Within r²SCAN with independent particles and HSE06's gap, the lead lutetium oxide Pb2Lu2O5 (P-4m2) is found to have a reciprocal dispersive power of 15.5, a spread in the absorption edge across light polarizations of 0.65 eV, an ion-clamped dielectric constant within the independent-particle approximation (IPA) of 4.75, a theoretical maximum solar cell efficiency for a film 500 nm thick of 2.9 % and an absorption coefficient at 589 nm of 0.00 per μm. In the lab, BN (F-43m) shows an electronic permittivity of 4.5 (zincblende). cubic BN was studied in r²SCAN with independent particles and HSE06's gap, where its reciprocal dispersive power equals 95.0, its spread in the absorption edge across light polarizations equals 0.00 eV, its ion-clamped dielectric constant within the independent-particle approximation (IPA) equals 4.18, its theoretical maximum solar cell efficiency for a film 500 nm thick equals 0.0 % and its absorption coefficient at 589 nm equals 0.00 per μm. Within r²SCAN with independent particles and HSE06's gap, Ba2ZrO3(TeO3) (Cm) is found to have a reciprocal dispersive power of 18.7, a spread in the absorption edge across light polarizations of 0.42 eV, an ion-clamped dielectric constant within the independent-particle approximation (IPA) of 4.55, a theoretical maximum solar cell efficiency for a film 500 nm thick of 1.9 % and an absorption coefficient at 589 nm of 0.00 per μm. CaHf2O5 (P21/c) was studied in r²SCAN with independent particles and HSE06's gap, where its reciprocal dispersive power equals 49.2, its spread in the absorption edge across light polarizations equals 0.47 eV, its ion-clamped dielectric constant within the independent-particle approximation (IPA) equals 4.28 and its absorption coefficient at 589 nm equals 0.00 per μm.